DFT results

At the DFT (r2SCAN) level, Ba2Ag6Zn3 in P-62m, no. 189 shows a σ_abs/V for a small spherical nanoparticle in water at λ = 400–700 nm of 23 μm²/μm³ and a σ_abs/V for a small spherical nanoparticle in water at λ = 700–1350 nm of 5.4 μm²/μm³.
According to r2SCAN+rVV10, AgAu2GeTe4 in I-42m, no. 121 has a lightness in the CIE L*a*b* color space of 60, an a* value of -3, a CIE b* of -8 and a CIELAB chroma C* of 9.
According to r2SCAN+U, Mn2FeO4 in I4_1/amd, no. 141 has an average volume of manganese atoms by Bader partitioning of 8.0 Å³, an average volume of iron atoms by Bader partitioning of 11.4 Å³ and an average volume of oxygen atoms by Bader partitioning of 12.5 Å³.
According to r2SCAN+rVV10, ZnHPO4·H2O in P-1 has an elastic stiffness C11 of 107 GPa, an elastic stiffness C12 of 36.4 GPa, an elastic stiffness C13 of 45.0 GPa, an elastic stiffness C22 of 100 GPa, an elastic stiffness C23 of 34.0 GPa and an elastic stiffness C33 of 84.7 GPa.
According to r2SCAN+U, CoPtO4 in P2_1/c, no. 14 has a bulk modulus K of 196 GPa.
According to DFT (r2SCAN), CoNi2 in C2/m, no. 12 has an elastic stiffness C44 of 117 GPa, an elastic stiffness C55 of 111 GPa, an elastic stiffness C66 of 62.4 GPa, an elastic stiffness C15 of -12.3 GPa, an elastic stiffness C25 of -29.4 GPa and an elastic stiffness C35 of 48.1 GPa.
At the DFT (r2SCAN) level, Ni3N in P6322 shows a bulk modulus K of 222 GPa.
According to r2SCAN+rVV10, C18H14BrNO2 in P-1 has an electron effective mass at 13° from the c axis of 1.9 m0, an effective electron mass along a direction 19° from [010] of 10 m0 and an electron eff. mass (6° off the (100) normal) of 22 m0.
According to hybrid DFT (HSE06), Fr3MnO4 in Imm2 has a computed minimum direct band gap of 3.80 eV and a computed electronic band gap E_g with SOC included of 3.75 eV.
At the r2SCAN+rVV10 level, Cs5RbCl6 in C2/m, no. 12 shows an enthalpy of formation of -2.29 eV/atom.
At the DFT (r2SCAN) level, KBaPO4 in Pnma shows an electric field gradient V_zz at K of 1.25 ×10²¹ V/m², an EFG asymmetry (K) of 0.70, a K quadrupolar coupling constant C_Q (absolute value) of 1.83 MHz, a highest pure quadrupole resonance frequency of potassium of 0.987 MHz, an electric field gradient V_zz at Ba of -7.07 ×10²¹ V/m² and an EFG asymmetry (Ba) of 0.73.
At the DFT (r2SCAN) level, Y4Ni3Pt in Pmm2, no. 25 shows a Re ε_r at 633 nm wavelength of -4.0 and an imaginary dielectric function ε_2(633 nm) of 19.
At the DFT (r2SCAN) level, PdPt15Cu4 in P4/mmm, no. 123 shows an average volume of palladium atoms by Bader partitioning of 13.4 Å³, an average volume of platinum atoms by Bader partitioning of 15.9 Å³ and an average volume of copper atoms by Bader partitioning of 9.8 Å³.
At the DFT (r2SCAN) level, Y2In3Sn in Pmm2, no. 25 shows a σ_abs/V for a small spherical nanoparticle in water at λ = 400–700 nm of 14 μm²/μm³ and a σ_abs/V for a small spherical nanoparticle in water at λ = 700–1350 nm of 3.6 μm²/μm³.
At the DFT (r2SCAN) level, CmAtO5 in C2/c, no. 15 shows a mean net atomic charge of curium from Bader analysis of 2.33 e, an average Bader charge of At of 3.27 e and an average Bader charge of O of -1.12 e.
According to r2SCAN+U, Tl-1212 TlBa2YCu2O7 has an electric field gradient V_zz at Y of -2.02 ×10²¹ V/m², an EFG asymmetry (Y) of 0.00, an electric field gradient V_zz at Cu of -6.21 ×10²¹ V/m², an EFG asymmetry (Cu) of 0.00, a Cu quadrupolar coupling constant C_Q (absolute value) of 33.0 MHz and a highest pure quadrupole resonance frequency of copper of 16.5 MHz.